amorphous indium zinc oxide with an atomic In:Zn ratio of 1:1, O atom (bonded to 2 In and 2 Zn; 2.73 Å from the defect) at interstitial H (charge -1; as H on metal; nearest metals Zn at 1.7 Å, In at 1.8 Å, Zn at 2.7 Å, Zn at 2.8 Å and Zn at 2.8 Å)
functional: HSE06 on r2SCAN geometries
remark: such values missed their lab check; a learned potential made the glass; usually not the lowest form at this charge
¹⁷O quadrupole coupling constant (C_Q): 2.89 MHz

amorphous In-Ga-Zn oxide (In:Ga:Zn = 10:1:1), In atom (bonded to 6 O at 2.08 to 2.34 Å), defect-free, quenched sample 3
functional: LAK on r2SCAN geometries
remark: such values missed their lab check, which had only other elements; a learned potential made the glass
C_Q(¹¹⁵In): 299 MHz

OH-terminated amorphous SiO2 (4.1 OH nm⁻²), reaction O-H* + Ru(EtCp)2 → O-Ru(EtCp)* + EtCpH (Ru(EtCp)2 = bis(ethylcyclopentadienyl)ruthenium) at a full inhibitor layer of HCOOH (bound by HCOOH + OH* → CHO2* + H2O; 4.1 per nm²), less one molecule per cell,, 1.45 nm² cell
functional: r2SCAN+rVV10
remark: not checked against measurements; one patch of a glass that a learned potential made; the slab has a lower form
reaction energy from the separated reactants to the adsorbed products: 1.28 eV
reaction energy from the separated reactants to the separated products: 1.51 eV

the gas-phase reaction LaF → La + F
functional: a collision-limit estimate on r2SCAN-D4//PBE0-D3(BJ)
remark: not checked against measurements; spin-orbit coupling is treated only roughly; a ground state's spin is unsure
upper-limit estimate of log10(k∞ / s⁻¹) at T = 200 °C: -57.2
upper-limit estimate of log10(k∞ / s⁻¹) at T = 300 °C: -44.5
upper-limit estimate of log10(k∞ / s⁻¹) at T = 400 °C: -35.6

InGaZnO4 in #10, Ir incorporated on the Ga sublattice (IrGa), with its cations ordered, in its lowest form at each charge
functional: HSE06
remark: the supercell may bias an open shell's anisotropy; not checked against measurements
lowest principal value of the force dipole tensor at defect charge q = +1, Fermi level at the top of the valence band (positive when it dilates the crystal): 3.6 eV
elastic dipole P_mid (intermediate eigenvalue, positive for outward expansion of the crystal), charge +1, EF = VBM: 8.0 eV
largest eigenvalue of the defect force-dipole tensor at charge +1, with the Fermi level at the valence band edge (positive when the defect expands the lattice): 8.8 eV

amorphous Ru70Ta30 with one added Ru atom, relaxed from the largest voids, mean over sites
functional: RPBE on r2SCAN geometries
remark: the same calculation in r2SCAN missed its lab check; a learned potential made the glass; other atoms move most in some hops; single hops understate the barrier to diffusion
lowest hopping barrier (single jump): 1.67 eV

Y5S7 in #12, r2SCAN structure, axes b < c < a
functional: HSE06 + Boltzmann transport with a constant mean free path
remark: the same calculation in r2SCAN missed its lab check; so anisotropic that a polycrystal's value can lie far from the mean
apparent carrier concentration from the magnitude of the mean Hall coefficient at 295 K: 1.25 ×10²² cm⁻³
Hall mobility per nanometre of carrier mean free path (T = 295 K): 0.779 cm² V⁻¹ s⁻¹

gas-phase dissociative electron attachment e⁻ + Ir(MeCp)(CO) → Ir(CO) + MeCp⁻
functional: PBE0-D3(BJ)//ωB97X-D3(BJ)
remark: not checked against measurements; a ground state's spin is unsure
0 K thermochemical threshold energy: 1.65 eV

TaCl5 adsorbed on hydroxylated hexagonal La2O3(0001), with 10.0 OH per nm², coverage 0.83 per nm², intact
functional: r2SCAN+rVV10
remark: one of several forms of this termination; the surface is metastable, as it has a lower form; a bond of the surface opens
q_ads (Bader, net): -0.47 e
vacuum level shift upon adsorption: 2.24 eV

free-standing rutile (P42/mnm) SnO2(001) slab with 11 cation layers, bare
functional: r2SCAN+rVV10
remark: this method missed its lab check
cation layer 1–2 spacing change vs. bulk (layer 1 at surface, avg. of both sides): -20.2 %
cation layer 2–3 spacing change vs. bulk (layer 1 at surface, avg. of both sides): 12.4 %
cation layer 3–4 spacing change vs. bulk (layer 1 at surface, avg. of both sides): -6.2 %
cation layer 4–5 spacing change vs. bulk (layer 1 at surface, avg. of both sides): 3.3 %
cation layer 5–6 spacing change vs. bulk (layer 1 at surface, avg. of both sides): -0.8 %

HfF4(100), reaction Hf(acnac)2* + 2 F* → Hf vacancy + HfF2(acnac)2(g) (acnac = 4-iminopent-2-en-2-olate) at a top Hf atom (originally bonded to 6 F), 1.52 nm² cell
functional: r2SCAN+rVV10
remark: not checked against measurements; a state may be metastable
desorption energy (E_des) of the etch product: 4.10 eV

Si_Ir in IrAl(110) (Al/Ir-terminated, site depth 4.4 Å)
functional: rev-vdW-DF2
remark: this method missed its lab check on pure metals
substitution energy of Si for Ir relative to bulk Si and bulk Ir: 2.97 eV

clean (100) surface of silicon with p(2×2) ordering of buckled dimers, C atom (bonded to O and Cr; one of 5 alike) of intact adsorbed Cr(CO)6, coverage 0.85 per nm²
functional: PBEsol ΔSCF on r2SCAN+rVV10 geometries
remark: not checked against measurements; less sure, as electrons probably drifted into a level that the hole pulls down
XPS chemical shift of C 1s vs. C bonded to O and Cr in the free Cr(CO)6 molecule: -1.66 eV

TaAl3 in I4/mmm, D022 structure
functional: r2SCAN
Bader charge of Ta (on the site beside 12 Al): -1.40 e
Bader charge of Al (on the site beside 4 Ta and 8 Al): 0.54 e

β-Ga2O3 in C2/m, Hg on Ga's site, in its lowest form at each charge
functional: HSE06
remark: not checked against measurements
charge-state transition level (1+/0) referenced to the VBM: 1.12 eV
∂(ε(+1/0) − E_VBM)/∂P: 11 meV/GPa
d(EC − ET)/dp, +1/0 level: 35 meV/GPa

methylated silica glass (SiCOH) with three Si atoms for every two methyl groups (simulation cell Si27C18O45H54), reaction Si-O + NH3 → Si-NH2 + H-O of one molecule with one Si-O bond, at one 1.64 Å bond picked for a low transition state, with the attacked Si bonded to 3 O and 1 C, and the leaving O to 2 Si at an angle of 130° to the bond
functional: r2SCAN+rVV10
remark: this method missed its lab check on reaction energies; the glass is a bond-switching model
reaction free energy (25 °C, 1 bar of each gas): 0.69 eV
reaction free energy (400 °C, 1 bar of each gas): 1.29 eV
reaction free energy (900 °C, 1 bar of each gas): 2.04 eV